Calculated properties

DFT-HSE06 gives Ca on Al's site next to Li on Al's site in wurtzite AlN in P63mc (charge 0, spin 1/2, about C1 symmetry, nucleus: Al with 4 N at 1.84 to 1.99 Å, 1.99 Å from the atom with the most spin) (remark: the isotropic part lacks core polarization) a principal ²⁷Al hyperfine value (smallest in size) of -1.06 MHz, a principal ²⁷Al hyperfine value (middle in size) of -6.30 MHz and a principal ²⁷Al hyperfine value (largest in size) of -7.10 MHz.
DFT-HSE06 predicts that Hf on Al's site next to Zr on Al's site in α-Al2O3 in R-3c (charge +1, spin 1/2, about C3 symmetry, nucleus: Al with 6 O at 1.81 to 2.01 Å, 3.65 Å from the atom with the most spin, mean of 3 alike) (remark: the isotropic part lacks core polarization) has a principal ²⁷Al hyperfine value (smallest in size) of 2.73 MHz, a principal ²⁷Al hyperfine value (middle in size) of 2.88 MHz and a principal ²⁷Al hyperfine value (largest in size) of 3.94 MHz.
DFT-HSE06 predicts that the Al-Sn pair (Al_Si–Sn_Si) in alpha-quartz SiO₂ in P3₂21 (charge +1, spin 1, about C1 symmetry, nucleus: Al with 4 O at 1.67 to 1.81 Å, part of the defect, 1.81 Å from the atom with the most spin) (remark: HSE06, which gave the structure, may spread the hole too far; the isotropic part lacks core polarization) has a principal ²⁷Al hyperfine value (smallest in size) of -27.0 MHz, a principal ²⁷Al hyperfine value (middle in size) of -27.4 MHz and a principal ²⁷Al hyperfine value (largest in size) of -29.5 MHz.
DFT-HSE06 gives the Al-Ti pair (Al_Si–Ti_Hf) in hafnon (HfSiO₄) (charge +2, spin 3/2, about C1 symmetry, nucleus: Al with 4 O at 1.69 to 1.81 Å, part of the defect, 1.81 Å from the atom with the most spin) (remark: the isotropic part lacks core polarization) a principal ²⁷Al hyperfine value (smallest in size) of -13.5 MHz, a principal ²⁷Al hyperfine value (middle in size) of -14.1 MHz and a principal ²⁷Al hyperfine value (largest in size) of -15.1 MHz.
DFT-HSE06 predicts that the Al-Al pair (Al_Si–Al_Si) in β-Si₃N₄ in P6₃/m (charge -1, spin 1/2, about Cs symmetry, nucleus: Al with 4 N at 1.81 to 1.87 Å, part of the defect, 1.87 Å from the atom with the most spin, mean of 2 alike) (remark: the isotropic part lacks core polarization) has a principal ²⁷Al hyperfine value (smallest in size) of -22.5 MHz, a principal ²⁷Al hyperfine value (middle in size) of -23.6 MHz and a principal ²⁷Al hyperfine value (largest in size) of -24.3 MHz.
DFT-HSE06 predicts that the Al-Ti pair (Al_Mg–Ti_Mg) in MgO (charge +1, spin 1, about C2v symmetry, nucleus: Al with 6 O at 1.95 to 1.97 Å, part of the defect, 3.0 Å from the atom with the most spin) (remark: the isotropic part lacks core polarization) has a principal ²⁷Al hyperfine value (smallest in size) of 10.4 MHz, a principal ²⁷Al hyperfine value (middle in size) of 10.5 MHz and a principal ²⁷Al hyperfine value (largest in size) of 12.4 MHz.
DFT-HSE06 predicts that Al on Hf's site next to Ga on Hf's site in HfZrO4 in Pc (polar orthorhombic phase, Hf and Zr in alternate (001) planes, charge -1, spin 1/2, about C1 symmetry, nucleus: Al with 6 O at 1.85 to 2.04 Å, part of the defect, 1.85 Å from the atom with the most spin) (remark: this charge is never the stable one; the isotropic part lacks core polarization) has a principal ²⁷Al hyperfine value (smallest in size) of -28.4 MHz, a principal ²⁷Al hyperfine value (middle in size) of -32.3 MHz and a principal ²⁷Al hyperfine value (largest in size) of -32.4 MHz.